Computed values

Calculations on the reaction SiCH3* + H* → CH4* + Si* on Si-terminated MnP-type RhSi(011) (axes b < a < c) with rev-vdW-DF2 (remark: not checked against measurements) yield a reaction energy for separately adsorbed reactants and products of 0.10 eV.
Calculations on the reaction AlMe2(OiPr) → AlMe(OiPr)* + Me* (AlMe2(OiPr) = isopropoxodimethylaluminium) at a full inhibitor layer of bis(dimethylamino)dimethylsilane (bound by SiMe2(NMe2)2 → SiC6H17N2* + ½ H2; 1.9 per nm²), less one molecule per cell, on pristine Ru(0001) (surface cell area 1.57 nm²) with r2SCAN+rVV10 (remark: not checked against measurements) yield an energy change of reaction from isolated reactants to adsorbed products of -2.39 eV.